Computed values

[r²SCAN] ZnMoSb [No. 107]: average DOS within approximately ±0.2 eV of the Fermi level = 0.770 states/eV per atom, mean Fermi speed = 2.670 10⁵ m/s, direction-averaged ω_p = 3.262 eV, Drude plasma frequency for light polarized in the basal plane = 3.486 eV, Drude plasma frequency for light polarized along c = 2.761 eV, direction-averaged resistivity scaling figure of merit (ρ_0λ) = 14.00 10⁻¹⁶ Ω m²
[HSE03+SOC] TaMo5Rh2 [P-4m2] (remark: doubtful): average DOS within approximately ±0.2 eV of the Fermi level = 0.978 states/eV per atom
[HSE06] AuTiZr2 [No. 123]: average DOS within approximately ±0.2 eV of the Fermi level = 0.629 states/eV per atom, mean Fermi speed = 2.995 10⁵ m/s, G_H = 55.84 GPa, Hill-averaged Young's modulus = 145.3 GPa, second-order elastic constant C11 = 189.8 GPa, second-order elastic constant C12 = 66.68 GPa
[HISS] AgIn2 [Fm-3m]: average DOS within approximately ±0.2 eV of the Fermi level = 0.308 states/eV per atom, mean Fermi speed = 15.21 10⁵ m/s
[rVV10] Zr2S2SeTe [P3m1]: average DOS within approximately ±0.2 eV of the Fermi level = 0.276 states/eV per atom
[r²SCAN] GaTiN2 [No. 160]: average DOS within approximately ±0.2 eV of the Fermi level = 0.319 states/eV per atom
[WC] Zn2PtHf3 [No. 164]: average DOS within approximately ±0.2 eV of the Fermi level = 0.878 states/eV per atom
[GGA-PBEsol] LaAlSn2 [P-3m1], on the lattice of LaAlGe2: average DOS within approximately ±0.2 eV of the Fermi level = 0.433 states/eV per atom